DFT results

With ωB97M-V//r²SCAN+rVV10 with a CCSD(T) cluster correction, we obtain for the etch step (*O)2Si(OH)2 + HF(g) → (*O)2SiF(OH) + H2O(g) (HF replacing OH, with a neighbouring group of the surface as the proton's relay) on a-SiO2 surface, OH coverage 4.1 nm⁻² (at a site where one Si atom starts bonded to O at 1.60, O at 1.63, O at 1.64, O at 1.64 Å, 1.45 nm² cell) (remark: not checked against measurements; one patch of a glass that a learned potential made; one site of one small amorphous model; the surface is metastable, as it has a lower form) an adsorption energy before reaction (negative if bound) of -0.69 eV, a reaction energy (from the separated reactants to the separated products) of -0.09 eV and a reaction energy (from the separated reactants to the adsorbed products, before desorption) of -0.33 eV.
Calculations on the etch step (*Si)2(*SiF)GeF + HF(g) → (*Si)(*SiF)GeF2 + *SiH (HF breaking the Ge-Si back bond; Ge in place of the reacting Si atom) on Si(100)-(2×1), with one F on each dimer atom (1.18 nm² cell) with HSE06-D3(BJ)//r²SCAN+rVV10 (remark: not checked against measurements) yield an adsorption energy before reaction (negative if bound) of -0.46 eV and a reaction energy (from the separated reactants to the product) of 0.27 eV.